Simulation summary

We ran HSE06 on the Al$_5$BaZn$_2$ (100) surface (Immm, no. 71) (d$_{slab}$ = 10.6 Å) and found that its work function Φ is 3.6 eV. We ran r²SCAN on the AsCaCu (10$\bar{1}$0) surface (P$\bar{6}$2m, no. 189) (d$_{slab}$ = 17.5 Å) (remark: doubtful) and found that its work function Φ is 2.4 eV. We ran HSE06 on the Mo$_2$V (010) surface (Cmcm, no. 63) (d$_{slab}$ = 19.5 Å) and found that its work function Φ is 4.6 eV. We ran r²SCAN on the ordered Ga$_{0.4}$Al$_{0.6}$ (10$\bar{1}$1) surface (R$\bar{3}$m, no. 166) (d$_{slab}$ = 5.0 Å) and found that its work function Φ is 4.0 eV.